Computed values

According to HSE06 + SOC, PtS (platinum(II) sulfide) (space group No. 84) has a n_i at 600 K of 1.5e+15 cm^-3 and a n_i at 900 K of 1.4e+17 cm^-3.
At the HSE06 + SOC level, WMo₂Te₄Se₂ (space group No. 156) shows a n_i at 600 K of 7.6e+16 cm^-3 and a n_i at 900 K of 1.4e+18 cm^-3.
At the r2SCAN + SOC level, Ruddlesden–Popper Nd₂Ti₂O₅S₂ (remark: The undoped crystal's own electrons and holes change the coefficient by 10 μV/K or more up to 10¹⁸ per cm³ at 900 K, and the second set's often at heavier doping and lower temperature too. Those values hang on the gap, and on giving electrons and holes the same relaxation time. r2SCAN usually makes a gap too narrow. In the DFT code and without spin-orbit coupling, HSE06 gives these bands a gap of 2.02 eV) shows a n_i at 600 K of 2.7e+15 cm^-3 and a n_i at 900 K of 1.9e+17 cm^-3.
According to r2SCAN + SOC, ordered Mg₀.₂Cd₀.₈Se (space group No. 160) has a n_i at 900 K of 1.3e+16 cm^-3.
According to r2SCAN + SOC, Y₂Ru₃Ge₅ (space group No. 72) (remark: The undoped crystal's own electrons and holes change the coefficient by 10 μV/K or more up to 10²⁰ per cm³ at 300 K, up to 10²¹ at 600 K and up to 10²¹ at 900 K, and the second set's often at heavier doping and lower temperature too. Those values hang on the overlap, and on giving electrons and holes the same relaxation time. HSE06 gives these bands no gap) has a n_i at room temperature of 1.9e+20 cm^-3, a n_i at 600 K of 3.6e+20 cm^-3 and a n_i at 900 K of 6.2e+20 cm^-3.
At the r2SCAN + SOC level, Ag₃SF (space group No. 146) (remark: The undoped crystal's own electrons and holes change the coefficient by 10 μV/K or more up to 10¹⁸ per cm³ at 600 K and up to 10¹⁹ at 900 K, and the second set's often at heavier doping and lower temperature too. Those values, of which some even have their sign reversed, hang on the gap, and on giving electrons and holes the same relaxation time. r2SCAN usually makes a gap too narrow. HSE06 gives these bands a gap of 1.43 eV) shows a n_i at 600 K of 1.2e+17 cm^-3 and a n_i at 900 K of 2e+18 cm^-3.
At the r2SCAN + SOC level, ordered Cd₀.₅Zn₀.₅GeAs₂ (space group No. 82) (remark: The undoped crystal's own electrons and holes change the coefficient by 10 μV/K or more up to 10¹⁹ per cm³ at 600 K and up to 10¹⁹ at 900 K, and the second set's often at heavier doping and lower temperature too. Those values, of which some even have their sign reversed, hang on the gap, and on giving electrons and holes the same relaxation time. r2SCAN usually makes a gap too narrow. HSE06 gives these bands a gap of 0.69 eV) shows a n_i at room temperature of 7.5e+15 cm^-3, a n_i at 600 K of 3.1e+17 cm^-3 and a n_i at 900 K of 1.7e+18 cm^-3.
According to HSE06 + SOC, BaYAuTeSe₂ (space group No. 63) has a n_i at 900 K of 1.3e+16 cm^-3.